Simulation summary

| Formula | Space group | Functional | Calculated direct band gap [eV] | Calculated electronic band gap E_g with SOC included [eV] | Calculated SOC-corrected minimum direct gap [eV] |
|---|---|---|---|---|---|
| tetragonal CuAuGa2Se4 | No. 82 | HSE06 | 0.86 | 0.79 | 0.79 |